Simulation summary

r²SCAN gives an In atom (bonded to 6 O; 2.61 Å from the defect) at interstitial H (charge +1; as a hydroxyl; nearest metals Ga at 2.4 Å, Ga at 2.5 Å, In at 2.5 Å, In at 2.6 Å and Zn at 3.3 Å) in InGaZnO4 (amorphous) (remark: such values missed their lab check, which had only other elements; a learned potential made the glass) a ¹¹⁵In NQCC (C_Q) of -83 MHz and a η (EFG) of 0.70.

HSE06-D3//r2SCAN+rVV10 gives trisilylamine adsorbed on amorphous SiO2 with 4.1 Si-CH3 per nm² (intact molecule, surface coverage 0.69 nm^-2) (remark: not checked against measurements; one small patch, and a learned potential made the glass) an adsorption energy, defined as E(adsorbate/surface) − E(surface) − E(free adsorbate) of -0.76 eV.